First-principles data

## barium titanate (P4mm), tetragonal perovskite structure, shear on the (011) plane in the [100] direction, all other stress components relaxed
DFT (r2SCAN) results
remark: in r2SCAN the structure is unstable, or nearly so, even before it's strained
strain normal to the plane (at 1.4% shear strain): -0.4 %
strain normal to the plane (at 1.92% shear strain): -0.3 %
strain normal to the plane (at 2.4% shear strain): -0.3 %
strain normal to the plane (at 3.5% shear strain): -0.2 %
strain normal to the plane (at 7% shear strain): 0.2 %
strain normal to the plane (at 10.5% shear strain): 1.3 %

## zirconium nitride (Fm-3m), (110)[1-10] shear superimposed on a constant hydrostatic tensile stress of 2 GPa, other stress components relaxed, stress and strain relative to the hydrostatic state
DFT (r2SCAN) results
strain normal to the plane (at 1.4% shear strain): 0.0 %
strain normal to the plane (at 3.5% shear strain): 0.2 %
strain normal to the plane (at 7% shear strain): 0.7 %
strain normal to the plane (at 10.5% shear strain): 1.7 %

## zirconium disulfide (P-3m1), 1T, (0001)[-1100] shear deformation, relaxed-stress conditions for all other components
r2SCAN+rVV10 results
remark: the indices depend on the axes' setting, which may be turned 180° about c from the usual one
strain normal to the plane (at 1.4% shear strain): 0.0 %
strain normal to the plane (at 3.5% shear strain): 0.3 %
strain normal to the plane (at 7% shear strain): 1.0 %
strain normal to the plane (at 10.5% shear strain): 2.2 %
strain normal to the plane (at 12.2% shear strain): 3.0 %
strain normal to the plane (at 14% shear strain): 3.7 %

## ruthenium monosilicide (Pm-3m), under (123)[11-1] shear, all other stress components relaxed
DFT (r2SCAN) results
strain normal to the plane (at 1.4% shear strain): 0.3 %
strain normal to the plane (at 3.5% shear strain): 0.8 %
strain normal to the plane (at 7% shear strain): 1.7 %
strain normal to the plane (at 10.5% shear strain): 3.0 %